Calculated properties

orthorhombic-I ZrO2 (Pbca), (010) surface, 15.1 Å film / r2SCAN / surface formation energy: 1.87 J/m²; vs lab value: ZrO2 (monoclinic, P21/c): mean surface energy = 1.9 J/m² (surface enthalpy, derived from experimental data)